polar orthorhombic ZrO2 with Ti substituting for 12.5% of the cations, biaxially strained (-2%) (001) film, one Zr28Ti4O64 special quasi-random supercell, monodomain state, direction 1 the long axis and direction 3 the polar axis, with P measured from fluorite by DFT (LDA) (remark: not checked against measurements) → effective piezoelectric coefficient d33,f of a clamped film along the film normal -2.85 pm/V
cation–anion codoped Pca2₁ ZrO2 (Al on 12.5% of cation sites, F on 6.25% of anion sites), fully relaxed, one Zr28Al4O60F4 special quasirandom structure (SQS), single-domain, x_1 along the long axis and x_3 along P, with P referenced to fluorite by DFT-PBEsol (remark: not checked against measurements; the polar phase is strongly distorted; a more distorted form of the stress-free polar phase is lower) → effective piezoelectric coefficient d33,f of a clamped film along c -8.30 pm/V
w-ZnO:Ca with Ca at 25% of cation sites, (0001) film, biaxial strain ε = 0%, one Zn36Ca12O48 quasirandom cell, no domain walls by DFT (LDA) (remark: the same calculation in r2SCAN+rVV10 missed its lab check) → effective piezoelectric coefficient d33,f of a clamped film along the film normal 12.85 pm/V
polar orthorhombic HfO2 (space group Pca2₁), (111) film, -2% biaxial strain, single domain, axis 1 = long axis, axis 3 ∥ P (fluorite reference) by DFT (LDA) (remark: not checked against measurements) → effective piezoelectric coefficient d33,f of a clamped film along the film normal -2.19 pm/V
Ba-substituted polar orthorhombic ZrO2 with Ba on 6.25% of cation sites and 3.12% of the O sites vacant to compensate it, biaxially strained (+2%) (001) film, one Zr30Ba2O62 special quasi-random supercell, monodomain state, direction 1 the long axis and direction 3 the polar axis, with P measured from fluorite by DFT-r2SCAN (remark: not checked against measurements) → effective piezoelectric coefficient d33,f of a clamped film along the film normal -11.73 pm/V
(Zn, Ti)-codoped w-AlN with Zn on 8.33% and Ti on 8.33% of cation sites, (0001) film, biaxial strain ε = +1%, one Al40Zn4Ti4N48 quasirandom cell, no domain walls by DFT-PBEsol (remark: the same calculation in r2SCAN+rVV10 missed its lab check) → effective piezoelectric coefficient d33,f of a clamped film along the film normal 7.61 pm/V
wurtzite AlN with Mg on 16.7% of the cation sites and Ta on 8.33% of the cation sites, (0001) film at +2% biaxial strain, one quasi-random Al36Mg8Ta4N48 cell, single domain by DFT-PBEsol (remark: the same calculation in r2SCAN+rVV10 missed its lab check) → effective piezoelectric coefficient d33,f of a clamped film along the film normal 12.50 pm/V
Al-substituted polar orthorhombic HfO2 with Al on 6.25% of cation sites and 1.56% of the O sites vacant to compensate it, biaxially strained (0%) (111) film, one Hf30Al2O63 special quasi-random supercell, monodomain state, direction 1 the long axis and direction 3 the polar axis, with P measured from fluorite by DFT (LDA) (remark: not checked against measurements) → effective piezoelectric coefficient d33,f of a clamped film along the film normal -2.16 pm/V
w-GaN:In with In at 16.7% of cation sites, (0001) film, biaxial strain ε = +3%, one Ga40In8N48 quasirandom cell, no domain walls by DFT-PBEsol (remark: the same calculation in r2SCAN+rVV10 missed its lab check) → effective piezoelectric coefficient d33,f of a clamped film along the film normal 4.26 pm/V
polar orthorhombic (Pca21) ZrO2 with Gd on 12.5% of the cation sites and Nb on 12.5% of the cation sites, stress-free, one quasi-random Zr24Gd4Nb4O64 cell, single domain, axis 1 the long one and 3 along the polarization as counted from fluorite by r2SCAN+rVV10 (remark: not checked against measurements) → effective piezoelectric coefficient d33,f of a clamped film along c -7.33 pm/V
Er-substituted polar orthorhombic HfO2 with Er on 6.25% of cation sites and 1.56% of the O sites vacant to compensate it, biaxially strained (-2%) (111) film, one Hf30Er2O63 special quasi-random supercell, monodomain state, direction 1 the long axis and direction 3 the polar axis, with P measured from fluorite by DFT (LDA) (remark: not checked against measurements) → effective piezoelectric coefficient d33,f of a clamped film along the film normal -2.43 pm/V
w-AlN:Gd with Gd at 33.3% of cation sites, (0001) film, biaxial strain ε = +1%, one Al32Gd16N48 quasirandom cell, no domain walls by DFT-PBEsol (remark: the same calculation in r2SCAN+rVV10 missed its lab check) → effective piezoelectric coefficient d33,f of a clamped film along the film normal 10.21 pm/V
wurtzite Al0.75Sc0.25N with O on 6.25% of the anion sites and compensating vacancies on 2.08% of the cation sites, (0001) film at -2% biaxial strain, one quasi-random Al35Sc12N45O3 cell, single domain by r2SCAN+rVV10 (remark: this method missed its lab check) → effective piezoelectric coefficient d33,f of a clamped film along the film normal 5.23 pm/V
polar orthorhombic ZrO2 with Ge substituting for 6.25% of the cations, biaxially strained (-1%) (111) film, one Zr30Ge2O64 special quasi-random supercell, monodomain state, direction 1 the long axis and direction 3 the polar axis, with P measured from fluorite by DFT-r2SCAN (remark: not checked against measurements) → effective piezoelectric coefficient d33,f of a clamped film along the film normal -6.78 pm/V
w-GaN:Sc with Sc at 33.3% of cation sites, (0001) film, biaxial strain ε = +2%, one Ga32Sc16N48 quasirandom cell, no domain walls by r2SCAN+rVV10 (remark: this method missed its lab check) → effective piezoelectric coefficient d33,f of a clamped film along the film normal 13.06 pm/V
polar Pca2₁ phase of ZrO2 with 6.25 cat.% La and 6.25 cat.% Nb, biaxially strained (0%) (001) film, one Zr28La2Nb2O64 special quasi-random supercell, monodomain state, direction 1 the long axis and direction 3 the polar axis, with P measured from fluorite by DFT-r2SCAN (remark: not checked against measurements) → effective piezoelectric coefficient d33,f of a clamped film along the film normal -5.12 pm/V
Ca-substituted polar orthorhombic Hf0.5Zr0.5O2 with Ca on 6.25% of cation sites and 3.12% of the O sites vacant to compensate it, biaxially strained (+2%) (001) film, one Hf15Zr15Ca2O62 special quasi-random supercell, monodomain state, direction 1 the long axis and direction 3 the polar axis, with P measured from fluorite by DFT-PBEsol (remark: not checked against measurements) → effective piezoelectric coefficient d33,f of a clamped film along the film normal -5.12 pm/V
(Mg, Hf)-codoped w-GaN with Mg on 8.33% and Hf on 8.33% of cation sites, (0001) film, biaxial strain ε = +2%, one Ga40Mg4Hf4N48 quasirandom cell, no domain walls by DFT-r2SCAN (remark: the same calculation in r2SCAN+rVV10 missed its lab check) → effective piezoelectric coefficient d33,f of a clamped film along the film normal 5.34 pm/V
wurtzite AlN with In on 16.7% of the cation sites, (0001) film at +1% biaxial strain, one quasi-random Al40In8N48 cell, single domain by DFT-PBEsol (remark: the same calculation in r2SCAN+rVV10 missed its lab check) → effective piezoelectric coefficient d33,f of a clamped film along the film normal 5.05 pm/V
polar orthorhombic Hf0.5Zr0.5O2 with Si substituting for 6.25% of the cations, biaxially strained (-3%) (001) film, one Hf15Zr15Si2O64 special quasi-random supercell, monodomain state, direction 1 the long axis and direction 3 the polar axis, with P measured from fluorite by DFT-r2SCAN (remark: not checked against measurements; functionals disagree widely) → effective piezoelectric coefficient d33,f of a clamped film along the film normal 0.42 pm/V
w-ZnO:Ca with Ca at 8.33% of cation sites, (0001) film, biaxial strain ε = +3%, one Zn44Ca4O48 quasirandom cell, no domain walls by DFT-PBEsol (remark: the same calculation in r2SCAN+rVV10 missed its lab check) → effective piezoelectric coefficient d33,f of a clamped film along the film normal 14.07 pm/V
(Ca, Hf)-codoped w-AlN with Ca on 8.33% and Hf on 8.33% of cation sites, (0001) film, biaxial strain ε = -3%, one Al40Ca4Hf4N48 quasirandom cell, no domain walls by DFT-PBEsol (remark: the same calculation in r2SCAN+rVV10 missed its lab check) → effective piezoelectric coefficient d33,f of a clamped film along the film normal 3.29 pm/V
polar orthorhombic (Pca21) ZrO2 with Zn on 3.12% of the cation sites and compensating vacancies on 1.56% of the O sites, (001) film at 0% biaxial strain, one quasi-random Zr31ZnO63 cell, single domain, axis 1 the long one and 3 along the polarization as counted from fluorite by DFT-r2SCAN (remark: not checked against measurements) → effective piezoelectric coefficient d33,f of a clamped film along the film normal -3.52 pm/V
polar orthorhombic HfO2 with Ce substituting for 6.25% of the cations, biaxially strained (+3%) (001) film, one Hf30Ce2O64 special quasi-random supercell, monodomain state, direction 1 the long axis and direction 3 the polar axis, with P measured from fluorite by r2SCAN+rVV10 (remark: not checked against measurements) → effective piezoelectric coefficient d33,f of a clamped film along the film normal -7.84 pm/V
Al-substituted polar orthorhombic Hf0.75Zr0.25O2 with Al on 12.5% of cation sites and 3.12% of the O sites vacant to compensate it, fully relaxed, one Hf21Zr7Al4O62 special quasirandom structure (SQS), single-domain, x_1 along the long axis and x_3 along P, with P referenced to fluorite by DFT-r2SCAN (remark: not checked against measurements) → effective piezoelectric coefficient d33,f of a clamped film along c -8.01 pm/V
polar orthorhombic (Pca2_1) Hf0.5Zr0.5O2, Al on 6.25% of cation sites, Y on 6.25% of cation sites, compensating O vacancies on 3.12% of O sites, fully relaxed, one Hf14Zr14Al2Y2O62 special quasirandom structure (SQS), single-domain, x_1 along the long axis and x_3 along P, with P referenced to fluorite by DFT (LDA) (remark: not checked against measurements) → effective piezoelectric coefficient d33,f of a clamped film along c -8.63 pm/V
polar orthorhombic ZrO2 with Ce substituting for 6.25% of the cations, biaxially strained (-2%) (001) film, one Zr30Ce2O64 special quasi-random supercell, monodomain state, direction 1 the long axis and direction 3 the polar axis, with P measured from fluorite by r2SCAN+rVV10 (remark: not checked against measurements) → effective piezoelectric coefficient d33,f of a clamped film along the film normal -2.81 pm/V
w-GaN:La with La at 16.7% of cation sites, (0001) film, biaxial strain ε = +1%, one Ga40La8N48 quasirandom cell, no domain walls by DFT-PBEsol (remark: the same calculation in r2SCAN+rVV10 missed its lab check) → effective piezoelectric coefficient d33,f of a clamped film along the film normal 4.27 pm/V
(Zn, Hf)-codoped w-Al0.67Sc0.33N with Zn on 8.33% and Hf on 8.33% of cation sites, fully relaxed, single Al24Sc16Hf4Zn4N48 SQS, single domain by DFT-HSE06 (remark: the same calculation in r2SCAN+rVV10 missed its lab check; functionals disagree widely) → effective piezoelectric coefficient d33,f of a clamped film along c 19.68 pm/V
polar orthorhombic (Pca21) HfO2 with uncompensated vacancies on 3.12% of the O sites, (001) film at +2% biaxial strain, Hf32O62 cell, single domain, axis 1 the long one and 3 along the polarization as counted from fluorite by r2SCAN+rVV10 (remark: not checked against measurements) → effective piezoelectric coefficient d33,f of a clamped film along the film normal -6.61 pm/V
(Ca, Ti)-codoped w-AlN with Ca on 16.7% and Ti on 16.7% of cation sites, (0001) film, biaxial strain ε = -2%, one Al32Ca8Ti8N48 quasirandom cell, no domain walls by DFT-r2SCAN (remark: the same calculation in r2SCAN+rVV10 missed its lab check) → effective piezoelectric coefficient d33,f of a clamped film along the film normal 3.68 pm/V
Sr-substituted polar orthorhombic Hf0.5Zr0.5O2 with Sr on 6.25% of cation sites and 3.12% of the O sites vacant to compensate it, biaxially strained (+2%) (111) film, one Hf15Zr15Sr2O62 special quasi-random supercell, monodomain state, direction 1 the long axis and direction 3 the polar axis, with P measured from fluorite by DFT (LDA) (remark: not checked against measurements) → effective piezoelectric coefficient d33,f of a clamped film along the film normal 8.23 pm/V